Computed values

| Compound | Symmetry | System | Method | Remark | Workfunction [eV] | experiment |
|---|---|---|---|---|---|---|
| NbMo2Se4Te2 | - | Cr substituting for Mo (next to 6 Se) in a sheet, 1 in 6 | LDA | doubtful: the cells may differ in a second way, such as a distortion that only some of them made, so their differences needn't come from the stated change | 5.5 | - |
| CuGa$_3$Sc$_2$(11$\bar{2}$0) slab | P3m1 | 10.5 Å thick | HISS | - | 4.3 | - |
| Ta2CN | Cmc21 | (110) surface, 12.4 Å film | rev-vdW-DF2 | - | 3.3 | - |
| Al$_3$Co(10$\bar{1}$0) slab | P$\bar{3}$m1 | 14.6 Å thick | BLYP | - | 3.3 | - |
| Au$_5$Ba(10$\bar{1}$0) slab | P6/mmm | 12.0 Å thick | r2SCAN+rVV10 | - | 4.8 | - |
| NbO-type NW(110) slab | - | 12.5 Å thick | rMS-RPBEl | - | 3.4 | NW (phase not stated): work function 5 eV |
| AlAu$_2$ | - | (110)-oriented film, roughly 8 Å in thickness, outermost Al sites occupied by Ga | vdW-DF3-opt2 | - | 4.9 | - |
| AlSi$_2$Zr$_2$(100) slab | Immm | 7.7 Å thick | BEEF-vdW | - | 4.4 | - |
| AsSc$_5$Se$_4$(100) slab | Immm | 5.7 Å thick | HSE | - | 3.0 | - |
| BCo$_6$Ti$_2$(111) slab | Fm$\bar{3}$m | 16.7 Å thick | GGA-PBEsol | - | 5.3 | - |
| AgCu$_5$(010) slab | Amm2 | 6.6 Å thick | r²SCAN | - | 4.3 | - |
| AgHfMgZr(110) slab | P4mm | 11.1 Å thick | mTASK | - | 3.2 | - |
| Fe3Pt4Ni2 | C2/m | (100) surface, 11.8 Å film | HSE | - | 4.5 | - |
| Al$_4$PdY$_5$(110) slab | P4/mmm | 5.0 Å thick | HSE | - | 3.0 | - |
| V7Mo2 | C2/m | (100) surface, 9.0 Å film | r²SCAN | - | 3.8 | - |
| NaFeO6I | P312 | (11-20) surface, 7.5 Å film | vdW-DF2 | doubtful | 7.2 | - |
| Al$_4$CrHf(001) slab | Pmma | 13.1 Å thick | r²SCAN | - | 4.2 | - |
| NbPdZn$_2$ | - | (110)-oriented film, ~8 Å thick, indexed on the ordered crystal's axes, outermost Nb replaced by Ti | BLYP | - | 3.3 | - |
| CCrGeMn$_2$(100) slab | I4/mcm | 5.2 Å thick | HSE | doubtful | 3.9 | - |
| GaGeSbSe | - | Ge-site In (In$_{\mathrm{Ge}}$) in a sheet, substituted fraction x = 1/9 | r²SCAN | doubtful | 5.0 | - |
| ScTe4 | - | (100) film, about 13 Å thick, with S for the outermost Te | HSE | - | 5.6 | - |
| Ag$_2$AsSe$_3$(010) slab | Imm2 | 12.0 Å thick | MS0 | doubtful | 5.3 | - |
| AlLaSi$_2$(11$\bar{2}$0) slab | P$\bar{3}$m1 | 8.3 Å thick | r²SCAN | - | 3.5 | - |
| HfS$_3$SeTa | - | Ta-site Fe (Fe$_{\mathrm{Ta}}$) in a sheet, substituted fraction x = 1/6 | GGA-PBEsol | doubtful | 5.3 | - |
| Au$_2$In$_2$Ni$_3$(0001) slab | R$\bar{3}$m | 13.3 Å thick | r²SCAN | - | 4.5 | - |
| PdZn$_5$(10$\bar{1}$0) slab | P$\bar{6}$2m | 16.3 Å thick | MS-PBEl | - | 3.9 | - |
| AgCuLa$_2$ | - | (110)-oriented film, roughly 8 Å in thickness, outermost Ag sites occupied by Li | r²SCAN | - | 3.1 | - |
| LaSc2Al3 | P4/mmm | (110) surface, 9.8 Å film | r²SCAN | - | 3.1 | - |
| PRhTi(10$\bar{1}$0) slab | P$\bar{6}$2m | 21.5 Å thick | r²SCAN | - | 3.7 | - |
| Hf$_3$O(11$\bar{2}$0) slab | P6$_3$22 | 5.5 Å thick | r2SCAN+D3(BJ) | - | 3.2 | - |
| AgBrCl | Cm | nanosheet, N = 3 layers | HISS | doubtful | 7.0 | - |
| SeTi$_2$(110) slab | C2/m | 9.8 Å thick | MGGAC | - | 3.5 | - |